Calculated properties

| Formula | Space group | Method | Site magnetic moment (max.) [Bohr magnetons] | Magnetisation μ0M [T] | Ferromagnetic stabilization energy relative to the lowest competing magnetic order [meV per magnetic atom] |
|---|---|---|---|---|---|
| V3Cr2Se6 | R-3, #148 | r2SCAN | 2.87 | 0.00 | -105 |